| formula | system | method | remark | formation energy from the bulk rutile polymorph (P42/mnm) [meV per cation] |
|---|---|---|---|---|
| isolated slab of 3 cation layers cleaved from bulk rutile TiO2 (P42/mnm) along the (110) plane | bare | PBEsol on r2SCAN+rVV10 geometries | not checked against measurements; these methods wrongly put other TiO2 phases below rutile | 337.0 |